First-principles data

1. ordered Cd₀.₇₅Mg₀.₂₅S₀.₇₅Se₀.₂₅ (space group P4/mmm): DFT (r2SCAN) volume 20.5 Å³ per atom
2. Sr₂Pd₃ZnGa₄ (space group P4̄m2), at the lattice parameters of Sr₂Au₃ZnGa₄: MVS DOS within ~0.2 eV of E_F 0.523 states/eV per atom